Calculated properties

1. Pb2SSe (Pm), N substituting for S (site 2 of 3), 1 in 6: vdW-DF (remark: doubtful: it includes the strain energy of another functional's geometry) substitutional energy 3.79 eV
2. Heusler MnFe₂Si, Re replacing Mn (ReMn), 1 in 8: BEEF-vdW (remark: doubtful: it includes the strain energy of another functional's geometry) substitutional energy 1.07 eV
3. calcium tungstate (C2/c, #15), Mo replacing W (MoW), 1 in 4: r2SCAN (remark: doubtful) substitutional energy 0.48 eV
4. francium astatide (Pm-3m, #221), Br replacing At (BrAt), 1 in 16: PET-MAD-S 1.6 (machine-learned potential) substitutional energy -0.73 eV
5. VSiSb (P4/nmm), Zr substituting for V, 1 in 8: HSE06 substitutional energy -0.04 eV
6. Al2 As1 B1 P2 (P3m1, #156), Se replacing P (SeP) (next to 1 B), 1 in 18: HSE06 (remark: doubtful: it includes the strain energy of another functional's geometry) substitutional energy 1.01 eV
7. In1 Sc1 (P4/mmm, #123), Zr replacing Sc (ZrSc), 1 in 16: PBEsol substitutional energy 0.29 eV
8. S4 Sn1 Zr1, Ga replacing Sn (GaSn) in a sheet, 1 in 6: r2SCAN+D3(BJ)+SOC (remark: doubtful: it includes the strain energy of another functional's geometry) substitutional energy 0.78 eV